SnWO4 in Cmmm by DFT-r2SCAN => Vzz(W) -26.9 ×10²¹ V/m², asymmetry parameter η of the W EFG tensor 0.81
PdAu2Sn4 in R-3m, no. 166 by DFT-r2SCAN => Vzz(Pd) -5.15 ×10²¹ V/m², asymmetry parameter η of the Pd EFG tensor 0.03, size of the Pd NMR quadrupolar coupling CQ 82.2 MHz, position of the highest-frequency peak in the palladium NQR spectrum 24.6 MHz
NiIrSb in P4/nmm by DFT-r2SCAN => Vzz(Ni) 1.34 ×10²¹ V/m², asymmetry parameter η of the Ni EFG tensor 0.00, size of the Ni NMR quadrupolar coupling CQ 5.26 MHz, position of the highest-frequency peak in the nickel NQR spectrum 2.63 MHz, Vzz(Sb) -8.83 ×10²¹ V/m², asymmetry parameter η of the Sb EFG tensor 0.00
RbKNiH6 in P3m1, no. 156 by r2SCAN+rVV10 => Vzz(Rb) 2.75 ×10²¹ V/m², asymmetry parameter η of the Rb EFG tensor 0.00, size of the Rb NMR quadrupolar coupling CQ 8.87 MHz, position of the highest-frequency peak in the rubidium NQR spectrum 4.44 MHz, Vzz(K) 2.69 ×10²¹ V/m², asymmetry parameter η of the K EFG tensor 0.00